Simulation summary

Ca3Mg4La [P4/mmm] was studied in MACE-MPA-0 (machine-learned potential) (remark: without LO-TO splitting), where its highest zone-center phonon equals 196 cm⁻¹.
Within DFT (PBEsol), MgIr2Zn6 [R-3m] (remark: without LO-TO splitting) is found to have a highest zone-center phonon of 375 cm⁻¹.
Y2Sc3 [I4/mmm] was studied in PET-OMAD-S (machine-learned potential) (remark: without LO-TO splitting), where its highest zone-center phonon equals 186 cm⁻¹.
Within DFT (PBEsol), Ta2WAl [P4/mmm] (remark: without LO-TO splitting) is found to have a highest zone-center phonon of 306 cm⁻¹.
V4Co5 [I4/mmm] was studied in SevenNet-0 (machine-learned potential) (remark: without LO-TO splitting), where its highest zone-center phonon equals 285 cm⁻¹.
Ni3Au2CuSn6 [P-31m] was studied in DFT (PBEsol) (remark: without LO-TO splitting), where its highest zone-center phonon equals 244 cm⁻¹.
Cs2MoOBr5 [I4mm] was studied in DFT (PBEsol) (remark: without LO-TO splitting), where its highest zone-center phonon equals 959 cm⁻¹.
Within PET-MAD-S 1.6 (machine-learned potential), TaIr2Cu [I4/mmm] (remark: without LO-TO splitting) is found to have a highest zone-center phonon of 185 cm⁻¹.
Within BEEF-vdW, Sc2IrAl [P4/mmm] (remark: without LO-TO splitting) is found to have a highest zone-center phonon of 284 cm⁻¹.
CoPt2Ni [Pmm2] was studied in EAM (force field) (remark: without LO-TO splitting), where its highest zone-center phonon equals 252 cm⁻¹.
MgAgCu2 [I-4m2] was studied in MACE-MPA-0 (machine-learned potential) (remark: without LO-TO splitting), where its highest zone-center phonon equals 259 cm⁻¹.
Within DFT (PBEsol), strontium hexafluorogermanate (SrGeF6) [Fm-3m] (remark: without LO-TO splitting) is found to have a highest zone-center phonon of 635 cm⁻¹.
Within DFT (PBEsol), La3Ni7Cu2 [C2/m] (remark: doubtful: it relaxed to a cell whose proportions differ from the given one's by over 8%; without LO-TO splitting) is found to have a highest zone-center phonon of 272 cm⁻¹.
Within DFT (PBEsol), TiMo3Ga2C2 [P3m1] (remark: without LO-TO splitting) is found to have a highest zone-center phonon of 689 cm⁻¹.
Within PET-OMat-S (machine-learned potential), RhPdAs [P4/nmm] (remark: without LO-TO splitting) is found to have a highest zone-center phonon of 281 cm⁻¹.
Pt3NiAl5 [P3m1] was studied in PET-OMat-S (machine-learned potential) (remark: without LO-TO splitting), where its highest zone-center phonon equals 299 cm⁻¹.